DFT results

- AlN, point defect Zn$_\text{Al}$, charge +1, spin 1, about Cs symmetry, nucleus: N with 3 Al at 1.91 Å and 1 Zn at 2.15 Å, with the most spin, mean of 2 alike: HSE06 net p spin on the atom (in its PAW sphere) 0.382 electrons